Calculated properties

Crystal  System  Method  Remark  Result
methyl-terminated amorphous SiO2 with residual OH (2.8 Si-CH3 and 1.4 OH per nm²), a model of SiOCH  reaction O-H* + RuCp2 → O-Ru(C5H5)* + CpH (RuCp2 = bis(cyclopentadienyl)ruthenium) at a full inhibitor layer of bis(dimethylamino)dimethylsilane (bound by SiMe2(NMe2)2 + H* → SiC4H12N* + C2H7N; 0.7 per nm²), at a gas pressure of 10 Pa, in a 1.45 nm² simulation cell  transition-state theory on r²SCAN+rVV10  not checked against measurements; one patch of a glass that a learned potential made; the slab may have a lower form; with estimated vibrations  log10 of the net rate per site in s⁻¹ at 150 °C, for this reaction in the absence of competing ones -26.2; log10 of the net rate per site in s⁻¹ at 250 °C, for this reaction in the absence of competing ones -20.3; log10 of the net rate per site in s⁻¹ at 350 °C, for this reaction in the absence of competing ones -16.3
a-Si3N4 slab terminated by NH2 (4.3 nm⁻²) and NH (4.3 nm⁻²)  reaction [C2H2N3]* + HfCl4 → Cl* + [C2H2N3]HfCl3 at a full inhibitor layer of 1,2,4-triazole (bound by triazole + NH2* → C2H2N3* + NH3; 3.4 per nm²), less one molecule per cell,, at a gas pressure of 10 Pa, in a 1.16 nm² simulation cell  transition-state theory on optB88-vdW//r²SCAN+rVV10  not checked against measurements; from a constrained structure, not a true saddle; its edge-sharing tetrahedra may be unusually reactive; one patch of a glass that a learned potential made; the slab has a lower form; with estimated vibrations  log10 of the net rate per site in s⁻¹ at 150 °C, for this reaction in the absence of competing ones -14.1; log10 of the net rate per site in s⁻¹ at 250 °C, for this reaction in the absence of competing ones -8.9; log10 of the net rate per site in s⁻¹ at 350 °C, for this reaction in the absence of competing ones -5.4
amorphous Al2O3 with 7.2 OH per nm²  reaction C6H15OSi* + H* → C6H16OSi at a full inhibitor layer of butyl(dimethylamino)dimethylsilane (bound by SiMe2(nBu)(NMe2) + H* → SiC6H15* + C2H7N; 2.7 per nm²), 1.11 nm² cell  transition-state theory on optB88-vdW//r²SCAN+rVV10  r2SCAN+rVV10 missed its lab check on layers' densities and losses; one patch of a glass that a learned potential made; the slab has a lower form  log10 of the net rate per site in s⁻¹ at 150 °C, for this reaction in the absence of competing ones 1.3; log10 of the net rate per site in s⁻¹ at 250 °C, for this reaction in the absence of competing ones 4.8; log10 of the net rate per site in s⁻¹ at 350 °C, for this reaction in the absence of competing ones 7.2; log10 of the net rate per site in s⁻¹ at 450 °C, for this reaction in the absence of competing ones 8.8